Calculated properties

Formula; Symmetry; Functional; Result
Mg2Ag3; I4/mmm; r2SCAN; "ε_1 at 633 nm -14; imaginary part of the dielectric function at 633 nm 7.2"
SrLaPt2As2; P-3m1; r2SCAN; "dip position in the reflection spectrum 480 nm; reflectance at the dip 29 %"
LaAu6Ga4; P-6m2; r2SCAN; "reflectivity at 450 nm 57 %; reflectivity at 550 nm 58 %; reflectivity at 633 nm 67 %; reflectivity at 650 nm 67 %"
C12H12BN8Tl; P-1; r²SCAN+rVV10; "nearest-neighbour C–H distance 1.08 Å; nearest-neighbour C–N distance 1.32 Å; nearest-neighbour B–N distance 1.54 Å; nearest-neighbour Tl–N distance 2.60 Å"